Computed values

Compound & Symmetry & Case & Theory & Remark & Result \\
\hline
VPd2Pt & P4/mmm & -1.6% biaxial strain in the (100) plane & PBEsol+DMFT & - & largest lasting moment of a d shell in the paramagnet 1.433 μB; largest instantaneous moment of a d shell 2.277 μB; mass enhancement of the quasiparticles 2.241 \\
KInSe2 & P-3m1 & - & GGA-PBEsol & - & bulk modulus 39 GPa \\
MgHf2Rh & P4mm & at a pressure of 6 GPa & PBEsol+DMFT & - & computed band gap 0.00 eV \\
aluminum monoxycarbide (Al2CO) & R-3m & under biaxial strain of +0.75% in the (10-10) plane & PBE0 & - & computed band gap 2.37 eV \\
Ba2HfS2Se2 & I4/mmm & - & GGA-PBEsol & without LO-TO splitting & highest zone-center phonon frequency 360 cm-1 \\
Zn3Pb2SiP6 & C2 & - & PET-OMat-S (machine-learned potential) & - & formation energy -0.11 eV/atom \\
Y2Se2Te & Immm & in the unit cell of Sc2Se2Te & rSCAN & - & computed band gap 0.94 eV \\
NbGa & Cmcm & under biaxial strain of -1% in the (010) plane & rSCAN & - & mean Fermi velocity 4.660 10⁵ m/s \\
Ti8Mo2NiPt & I4/mmm & -1.5% biaxial strain in the (100) plane & PET-OMAD-S (machine-learned potential) & - & volume 15.0 Å³/atom \\
La2YCd3 & P-3m1 & - & LDA & doubtful: it includes the strain energy of another functional's geometry & formation energy -0.31 eV/atom \\
NbMn4Cd & F-43m & in the unit cell of NbMn4In & WC & - & net magnetic moment 1.36 μB/atom \\
Al5P2As3 & Cm & - & PET-OMAD-S (machine-learned potential) & without LO-TO splitting & highest zone-center phonon frequency 420 cm-1 \\
LaAgSe2 & P2/m & - & LDA & - & hole mass (harmonic mean over directions) 0.437 m_e \\
TiMo2SiC4 & P3m1 & - & r²SCAN & - & lowest optical phonon at the zone centre (negative if imaginary) 114.5 cm⁻¹ \\
CaRh3Sn2 & P6mm & - & HSE & - & computed band gap 0.00 eV \\
ZnCd4S2Se3 & R3m & - & LDA & - & volume 24.8 Å³/atom \\